Crystal; System; Theory; Remark; Result
thermal-mode ALD of RuAl, step 1 Ru(CO)5, step 2 Al(C2H5)3, on the Al-terminated RuAl(100) growth surface; doses: 10 Pa for 2 s then 100 Pa for 10 s, with 5 s purges; a mean-field microkinetic model on RPBE//rev-vdW-DF2 (worse than guessing on published processes); "this model missed its lab check; growth from the precursor alone may be false; the model has no sink for the precursor's carbon, so any that stays limits growth; no growth of RuAl, with solid C favoured; that may be false, as this functional puts deposition too far uphill"; "net Al gain per ALD cycle at a substrate temperature of 400 °C 0.00 atoms/nm²; net Ru gain per ALD cycle at a substrate temperature of 400 °C 0.00 atoms/nm²"
thermal ALD of CoAl on Al/Co-terminated CoAl(110) from CoCp(CO)2, then Al(CH3CH(CH2)CH3)3; doses: 10 Pa for 2 s then 100 Pa for 10 s, with 5 s purges; a mean-field microkinetic model on r2SCAN+rVV10//rev-vdW-DF2 (worse than guessing on published processes); "this model missed its lab check; the model has no sink for the precursor's carbon, so any that stays limits growth; the slab's lower magnetic state isn't used; no growth of CoAl, with solid C favoured; that may be false, as this functional puts deposition too far uphill"; "net Al gain per ALD cycle at a substrate temperature of 400 °C 0.00 atoms/nm²; net Co gain per ALD cycle at a substrate temperature of 400 °C 0.00 atoms/nm²"